Simulation summary

NbWMo2Se8 (Pmm2); rev-vdW-DF2 (remark: doubtful); electronic density of states near the Fermi level (within about 0.4 eV): 0.290 states/eV per atom
rhombohedral CdGeO$_{3}$ (R$\bar{3}$c), (0001) biaxial strain, ε = +1%; PBEsol; calculated minimum direct band gap: 0.946 eV
triclinic Hf$_{2}$Ni$_{7}$V (P$\bar{1}$); PBE; unit-cell edge length a: 6.410 Å; cell parameter along the b axis: 6.502 Å; c-axis length: 7.423 Å
trigonal C$_{3}$Ge$_{2}$Pb (P3m1); PBEsol; density ρ: 7.759 g/cm³; mean nearest-neighbour distance: 2.006 Å; unit-cell edge length a: 3.386 Å; c-axis length: 8.374 Å; mean Ge-site bond distance (CN = 4): 2.027 Å
A15 Zr3Au (Pm-3n), -1% biaxial strain in the (110) plane; PBE; density ρ: 9.374 g/cm³; mean nearest-neighbour distance: 2.828 Å; minimum first-shell coordination distance d$_{min}$ of Zr: 2.734 Å; maximum distance from Zr to its first-shell neighbors: 3.393 Å; out-of-plane strain ε$_{⊥}$ for the (110) orientation: 0.958 %
hexagonal Co$_{6}$Ge$_{3}$Tm$_{2}$ (P$\bar{6}$2m); PBE (remark: 4f levels left out); calculated gap between occupied and unoccupied bands at the sampled k-points (may overestimate the band gap, reported as 0 below 0.1 eV): 0.00 eV
TaMoCSi (R3m), +0.8% biaxial strain in the (0001) plane; PBEsol; average volume per atom: 13.4 Å³/atom
tetragonal CoFe$_{2}$Pt (I4/mmm); SevenNet-0 (machine-learned potential); Voigt–Reuss–Hill shear modulus: 33.91 GPa; aggregate Young's modulus Y (VRH): 95.43 GPa; C$_{11}$: 176.9 GPa; C$_{12}$: 170.3 GPa; C$_{13}$: 148.9 GPa; C$_{33}$: 260.9 GPa
cubic IrSi (P2$_{1}$3), ε_[001] = -0.5%, uniaxial; CHGNet 0.3.0 (machine-learned potential); lowest zone-center optical phonon frequency (negative if imaginary): 58.47 cm⁻¹
orthorhombic GeO$_{4}$Sn (Cmmm); PBE0@PBE; calculated VBM–CBM gap: 3.07 eV
ZrTi4Nb3N8 (R3m), +1% uniaxial strain along [0001]; PET-OMAD-S (machine-learned potential); average volume per atom: 10.1 Å³/atom
tetragonal S$_{2}$Sb$_{2}$Te (I4/mmm); PBE; average volume per atom: 25.9 Å³/atom